Computed values

zero-bias junction of FE Hf₀.₅Zr₀.₅O₂(001) (Pca2_1) with O-terminated RuO₂(100) on both sides, 8 cation planes thick, ordered alloy, rutile RuO2 strained to fit the film, abrupt single-domain model, polarization counted from cubic fluorite, with 1/2 H added for each outermost cation at its top interface, polarized toward the top interface, at the interface that the polarization points away from / r2SCAN+rVV10 (remark: not checked against measurements; an electrode reconstructed; the film reconstructed here) / surface density of contacts between the film's Zr and the electrode's O: 5.0 per nm² / length of the shortest contact between zirconium in the film and oxygen in the electrode: 2.14 Å / average Zr(film)–O(electrode) bond length: 2.32 Å / surface density of contacts between the film's Zr and the electrode's Ru: 7.6 per nm² / length of the shortest contact between zirconium in the film and ruthenium in the electrode: 2.93 Å / average Zr(film)–Ru(electrode) bond length: 3.36 Å